Computed values

| formula | case | method | remark | result |
|---|---|---|---|---|
| pristine Cu(111) | one impact of a neutral 25 eV O atom, normal impact on a slab at 0 K, aimed 0.1 Å away from the topmost Cu, with a top Cu atom 0.10 Å off the incident axis and another Cu, 2.1 Å deep, 1.36 Å off it, signed depth from the topmost host atom, negative outward | r2SCAN molecular dynamics | one trajectory, not a mean | kinetic energy carried by the projectile 0.5 fs into the trajectory 24.65 eV; kinetic energy carried by the projectile 4.1 fs into the trajectory 26.26 eV; kinetic energy carried by the projectile 7.6 fs into the trajectory 27.59 eV; kinetic energy carried by the projectile 12.2 fs into the trajectory 0.77 eV; kinetic energy carried by the projectile 13.5 fs into the trajectory 3.23 eV; kinetic energy carried by the projectile 19.1 fs into the trajectory 11.00 eV |
| bare Mo(110) | one impact of a neutral 25 eV F atom, incident along the normal, on a line that passes 0.87 Å from Mo at the top and 0.84 Å from Mo 2.1 Å below the top, slab at 0 K, depths below the host's highest atom, negative above it | r2SCAN molecular dynamics | one trajectory, not a mean | kinetic energy carried by the projectile 0.5 fs into the trajectory 27.46 eV; kinetic energy carried by the projectile 4.3 fs into the trajectory 28.84 eV; kinetic energy carried by the projectile 7.9 fs into the trajectory 29.32 eV; kinetic energy carried by the projectile 11.8 fs into the trajectory 18.56 eV; kinetic energy carried by the projectile 13.2 fs into the trajectory 13.06 eV; kinetic energy carried by the projectile 17 fs into the trajectory 17.74 eV |
| fluorinated m-HfO$_{2}$(-111) (18.3 F/nm²) | one impact of a neutral 25 eV Ar atom, incident along the normal, aimed at a point 0.1 Å from the highest Hf atom, on a line that passes 0.54 Å from F 1.8 Å above the top and 0.10 Å from Hf at the top, slab at 0 K, depths below the host's highest atom, negative above it | r2SCAN molecular dynamics | one trajectory, not a mean | kinetic energy carried by the projectile 1.2 fs into the trajectory 25.01 eV; kinetic energy carried by the projectile 7.1 fs into the trajectory 24.85 eV; kinetic energy carried by the projectile 13.1 fs into the trajectory 23.01 eV; kinetic energy carried by the projectile 19.7 fs into the trajectory 13.23 eV; kinetic energy carried by the projectile 21.4 fs into the trajectory 10.49 eV; kinetic energy carried by the projectile 30.5 fs into the trajectory 5.75 eV |
| structurally reorganized variant of NH$_{2}$- and NH-bearing amorphous Si$_{3}$N$_{4}$ | one impact of a neutral 25 eV Ar atom, incident along the normal, aimed at a point 0.1 Å from the middle of the widest gap between the top atoms, on a line that passes 1.87 Å from H 2.1 Å below the top and 0.54 Å from N 3.1 Å below the top, slab at 0 K, depths below the host's highest atom, negative above it | r2SCAN molecular dynamics | the total energy wasn't well conserved; one trajectory, not a mean; a learned potential made the glass | kinetic energy carried by the projectile 1.2 fs into the trajectory 25.04 eV; kinetic energy carried by the projectile 7.1 fs into the trajectory 25.00 eV; kinetic energy carried by the projectile 13 fs into the trajectory 24.32 eV; kinetic energy carried by the projectile 19.2 fs into the trajectory 20.23 eV; kinetic energy carried by the projectile 24.8 fs into the trajectory 11.82 eV; kinetic energy carried by the projectile 27.8 fs into the trajectory 8.10 eV |